First-principles data

Calculations on the tetragonal barium zirconium antimonide BaZrSb(001) surface (P4/nmm) with r2SCAN yield a surface energy of 0.16 J/m2.
With r²SCAN+rVV10, we obtain for orthorhombic Ag2F2SSeSr2 (Pmma) a shear modulus of 32 GPa and an E-modulus of 82 GPa.
With r²SCAN, against HSE06's band edges, we obtain for silicon on the vanadium site in orthorhombic actinium vanadium oxide AcVO4 (Cmce) an energy of the defect's acceptor level (E_VBM = 0) of 1.84 eV and an energy separation between the deepest defect level and the nearest band edge of 1.84 eV.
Calculations on tetragonal Li-Mg-Ni-Al compound LiMgNi3Al2 (I4mm) with r2SCAN yield a ρ of 4.78 g/cm³, an energy relative to competing phases of 41 meV/atom, a cohesive energy per atom of 3.89 eV per atom and a total DOS at the Fermi energy of 0.51 per eV per atom.
With r2SCAN, we obtain for rhombohedral palladium arsenide Pd15As2 (R-3) a net spin moment of 0.00 μB/atom.
Calculations on YHfNi2 (Amm2) with r2SCAN yield a shear modulus of 33 GPa and an E-modulus of 90 GPa.
With HSE06, we obtain for triclinic GeLiSSe (P-1) a net spin moment of 0.00 μB/atom.
With r2SCAN, we obtain for rhombohedral lanthanum molybdenum oxide La6MoO12 (R-3) a net spin moment of 0.00 μB/atom.
With r2SCAN, we obtain for orthorhombic Cu2S2Se2SnZn (Fmm2) a shear modulus of 29 GPa and an E-modulus of 77 GPa.
Calculations on MgZrAs2 (P-3m1) with r2SCAN yield an energy relative to competing phases of -1 meV/atom and a total DOS at the Fermi energy of 0.22 per eV per atom.
With r²SCAN+rVV10, we obtain for alpha-P4S4 (C2/c) a lattice energy U_L of 108.7 kJ mol⁻¹.
With r2SCAN, we obtain for tetragonal copper telluride Cu9Te (P4/nmm) a proportion of the equilibrium particle surface occupied by the dominant facet type of 89 % and an elongation of the Wulff shape of 1.
With r2SCAN, we obtain for orthorhombic zirconium tin germanide ZrSnGe (Cmcm) a net spin moment of 0.00 μB/atom.
Calculations on interstitial H in PdSn2 (P4/mbm) with r2SCAN yield a H–host binding energy for a single guest atom of -0.84 eV, an effective volume of one added hydrogen atom of 9.1 Å^3 and a change in total magnetic moment of the cell on adding one H atom of 0.00 Bohr magnetons.
With HSE06 (on a learned potential's structures, which DFT didn't relax again where its forces were small, with any size correction from that potential's own relaxations, and in HSE06's lattice), we obtain for LiSb(BO3)2 (R-3) (ion: Cu, by: interstitial, directions: 1) a HSE06-calculated migration energy E_m of Cu_i along the easiest route of 0.54 eV.
With r2SCAN, we obtain for triclinic bismuth indium vanadium oxide BiIn16V15O64 (P1) a calculated E_g of 2.34 eV.